First-principles data

## isolated Cl2 molecule on a freestanding monolayer of hexagonal BN with a four-atom nanopore (one nitrogen atom and its three neighbors missing) whose 6 rim atoms are replaced by oxygen, at the transition state for passing through
r2SCAN+rVV10 results
remark: within the noise
harmonic vibrational wavenumber ν̃ of the guest, 4th highest mode, host atoms frozen: 70 cm^-1
harmonic vibrational wavenumber ν̃ of the guest, 5th highest mode, host atoms frozen: 46 cm^-1
imaginary frequency along the path in the rigid-sheet approximation: 89 cm^-1

## one molecule of CH4 on freestanding holey graphene with one carbon hexagon removed and the 6 C atoms bordering the hole exchanged for O, at the transition state for passing through
r2SCAN+rVV10 results
harmonic vibrational wavenumber ν̃ of the guest, 7th highest mode, host atoms frozen: 1343 cm^-1
harmonic vibrational wavenumber ν̃ of the guest, 8th highest mode, host atoms frozen: 1324 cm^-1
harmonic vibrational wavenumber ν̃ of the guest, 9th highest mode, host atoms frozen: 1322 cm^-1
harmonic vibrational wavenumber ν̃ of the guest, 10th highest mode, host atoms frozen: 395 cm^-1
harmonic vibrational wavenumber ν̃ of the guest, 11th highest mode, host atoms frozen: 375 cm^-1
harmonic vibrational wavenumber ν̃ of the guest, 12th highest mode, host atoms frozen: 193 cm^-1